DFT results

Cu(111) (clean surface), bis(cyclopentadienyl)dimethylhafnium adsorbed on a full inhibitor layer of aniline (bound by aniline → C6H6N* + ½ H2; 5.4 per nm²), less one molecule per cell,, 1.48 nm² supercell by r²SCAN+rVV10 (remark: not checked against measurements) -> energy change on adsorption of the intact molecule (negative if bound) -0.56 eV
amino-functionalized HfO₂(001) (monoclinic phase, μ-NH₂ coverage 3.8/nm², μ-OH coverage 3.8/nm²), reaction Mo(CO)6 → Mo(CO)5* + CO, 1.06 nm² supercell by rev-vdW-DF2//r²SCAN+rVV10 (remark: r2SCAN+rVV10 missed its lab check on barriers; the slab has a lower form) -> energy barrier with respect to the adsorbed state 1.35 eV, transition-state energy relative to the separated reactants 0.92 eV
methylated amorphous SiO2 (a model of SiOCH), with 2.8 Si-CH3 and 1.4 OH per nm², reaction O-H* + Ru(acac)2(CO)2 → O-Ru(acac)(CO)2* + Hacac (Ru(acac)2(CO)2 = bis(acetylacetonato)dicarbonylruthenium) at a full inhibitor layer of acetic acid (bound by AcOH + OH* → C2H3O2* + H2O; 0.7 per nm²), 1.45 nm² cell, gas at 10 Pa by transition-state theory on HSE06-D3(BJ)//r²SCAN+rVV10 (remark: not checked against measurements; crowded by its periodic images; from a constrained structure, not a true saddle; one patch of a glass that a learned potential made; the slab may have a lower form; the top may be a constrained point on the way into the layer; with estimated vibrations) -> log10 of the site-normalised net rate (s⁻¹) at 150 °C, parallel reactions not considered -15.5, log10 of the site-normalised net rate (s⁻¹) at 250 °C, parallel reactions not considered -13.1, log10 of the site-normalised net rate (s⁻¹) at 350 °C, parallel reactions not considered -11.5
Co(0001) (clean surface), reaction CoCp(CO)2 → Co(C5H5)(CO)* + CO* (CoCp(CO)2 = dicarbonyl(cyclopentadienyl)cobalt) at a full inhibitor layer of (dimethylamino)trimethylsilane (bound by SiMe3(NMe2) → SiC5H14N* + ½ H2; 2.0 per nm²), less one molecule per cell,, 1.47 nm² supercell by r²SCAN+rVV10 -> d_short(Co-C) of the reacting pairs at the TS 1.91 Å, reacting Co-C distance at the transition state (longer of two) 2.35 Å, Co–Co distance at the reaction center in the transition-state structure 2.40 Å
TiN(111) surface with a full O monolayer at bulk-continuation N sites, one in three O present as O-H, reaction C5H13O2Si* + H2 → C5H14O2Si + H* at a full inhibitor layer of trimethoxy(propyl)silane (bound by Si(nPr)(OMe)3 + H* → SiC5H13O2* + CH4O; 1.8 per nm²), surface cell area 1.62 nm², p = 10 Pa by transition-state theory on r²SCAN+rVV10 (remark: this method missed its lab check on layers' densities and losses; a lower path may exist; with estimated vibrations) -> log10 of the first-order pre-exponential factor for reaction of the adsorbed species in s⁻¹ at 250 °C 10.6, log10 of the rate constant from the adsorbed state in s⁻¹ at 250 °C -17.7
Ru(0001), with a full layer of H in fcc hollows, reaction Hf(NMe2)4 → Hf(NMe2)3* + NMe2* (Hf(NMe2)4 = tetrakis(dimethylamido)hafnium), 1.01 nm² cell, gas at 10 Pa by transition-state theory on r²SCAN+rVV10 (remark: this method missed its lab check on sticking probabilities; another reaction may be faster; from a constrained structure, not a true saddle; with estimated vibrations) -> log10 of the first-order pre-exponential factor for reaction of the adsorbed species in s⁻¹ at 250 °C 13.9, log10 of the rate constant from the adsorbed state in s⁻¹ at 250 °C 7.6
amorphous Al₂O₃ surface with an OH density of 7.2 nm⁻², MoCl5 adsorbed on a full inhibitor layer of (dimethylamino)dimethyl(3,3,3-trifluoropropyl)silane (bound by SiMe2(C2H4CF3)(NMe2) + H* → SiC5H10F3* + C2H7N; 1.8 per nm²), 1.11 nm² supercell by optB88-vdW//r²SCAN+rVV10 (remark: not checked against measurements; one patch of a glass that a learned potential made; the slab has a lower form) -> energy change on adsorption of the intact molecule (negative if bound) -0.87 eV
disordered RuO2 layer on Ru(0001), with 3.8 OH per nm² (a model of ruthenium's native oxide), bis(tert-butylimido)bis(dimethylamido)molybdenum adsorbed, 1.57 nm² cell by r²SCAN+rVV10 (remark: not checked against measurements; includes a change of the surface's moments; one patch of a glass that a learned potential made) -> energy change on adsorption of the intact molecule (negative if bound) -3.50 eV
(2×1) oxygen-covered Mo(110) surface (½ ML in threefold sites), reaction [C4H9S]* + Hf(NMe2)4 → NMe2* + [C4H9S]Hf(NMe2)3 (Hf(NMe2)4 = tetrakis(dimethylamido)hafnium) at a full inhibitor layer of butanethiol (bound by BuSH → C4H9S* + ½ H2; 5.0 per nm²), surface cell area 1.82 nm², p = 10 Pa by transition-state theory on rev-vdW-DF2//r²SCAN+rVV10 (remark: not checked against measurements; from a constrained structure, not a true saddle; the final products' energy is unknown; with estimated vibrations) -> log10 of the site-normalised net rate (s⁻¹) at 150 °C, parallel reactions not considered -49.1, log10 of the site-normalised net rate (s⁻¹) at 250 °C, parallel reactions not considered -41.2, log10 of the site-normalised net rate (s⁻¹) at 350 °C, parallel reactions not considered -35.7
bare W(110), reaction [C8H20NSi]* + HfCl4 → Cl* + [C8H20NSi]HfCl3* at a full inhibitor layer of (tert-butyl)(dimethylamino)dimethylsilane (bound by SiMe2(tBu)(NMe2) → SiC8H20N* + ½ H2; 2.0 per nm²), 1.48 nm² cell by r²SCAN+rVV10 (remark: an unconfirmed saddle) -> reacting Hf···N separation at the transition state 2.18 Å, reacting Hf···Cl separation at the transition state 3.67 Å, reacting Cl···W separation at the transition state 2.48 Å
bare Si-Co-Si-terminated CoSi₂(111) surface, reaction Hf(NMe2)4 → Hf(NMe2)3* + NMe2* (Hf(NMe2)4 = tetrakis(dimethylamido)hafnium) at a full inhibitor layer of butanethiol (bound by BuSH → C4H9S* + H*; 3.6 per nm²), less one molecule per cell,, 1.10 nm² supercell by r²SCAN+rVV10 (remark: not checked against measurements) -> adsorbed-product state energy with respect to the isolated reactants 0.10 eV
wurtzite CoO(0001) with 5.7 bridging OH per nm² (a model of cobalt's native oxide), Hf(NO3)4 adsorbed, 1.40 nm² cell, gas at 10 Pa by transition-state theory on HSE06-D3(BJ)//r²SCAN+rVV10 (remark: not checked against measurements; includes a rearrangement of the surface; the adsorbed molecule has a nearly broken bond) -> log10 of the fractional coverage of physisorbed or chemisorbed intact molecules in equilibrium with the gas at 250 °C, not counting reactions 0.0